Calculations on HfZr2S2Te2Se2 (Cm) with optB88-vdW yield an average DOS within approximately ±0.4 eV of the Fermi level of 0.216 states/eV per atom.
Calculations on Mg(Sn)[0] in Mg6Sn3Sr2 (No. 157) (simulation box of 33 atoms) with DFT (r2SCAN) yield an average DOS within approximately ±0.4 eV of the Fermi level of 0.341 states/eV per atom.
Calculations on a neutral Pd vacancy in Pd6AuIn8 (R-3) (30-atom cell) with DFT (r2SCAN) yield an average DOS within approximately ±0.4 eV of the Fermi level of 0.362 states/eV per atom.
Calculations on LaZrGe (I4/mmm) with r2SCAN+SOC yield an average DOS within approximately ±0.4 eV of the Fermi level of 1.185 states/eV per atom.
Calculations on Al(Cu)[0] (site 1 of 2) in Al6CaCu6 (No. 12) (simulation box of 26 atoms) with hybrid DFT (HSE06) yield an average DOS within approximately ±0.4 eV of the Fermi level of 0.208 states/eV per atom.
With DFT-PBEsol, we obtain for Sb(Ru) in hcp ruthenium metal (substituted fraction x = 1/36) an average DOS within approximately ±0.4 eV of the Fermi level of 0.830 states/eV per atom.
With hybrid DFT (HSE06), we obtain for LaAg3In2 (P63/mmc) an average DOS within approximately ±0.4 eV of the Fermi level of 0.307 states/eV per atom.
With MS0, we obtain for AsSb3Te3 (No. 6) an average DOS within approximately ±0.4 eV of the Fermi level of 0.185 states/eV per atom.
Calculations on Mg2CuGa8 (Cmmm) with r2SCAN+D4 yield an average DOS within approximately ±0.4 eV of the Fermi level of 0.336 states/eV per atom.
With DFT (LDA), we obtain for Ge substituting for N in Al2NP (P-4m2) (1 in 8) an average DOS within approximately ±0.4 eV of the Fermi level of 0.108 states/eV per atom.
With r2SCAN+rVV10, we obtain for Ta(i)[0] in Hf3Se8Ta (No. 164) (simulation box of 36 atoms) an average DOS within approximately ±0.4 eV of the Fermi level of 0.371 states/eV per atom.
With HISS, we obtain for MgNiRh2 (No. 119) an average DOS within approximately ±0.4 eV of the Fermi level of 0.465 states/eV per atom.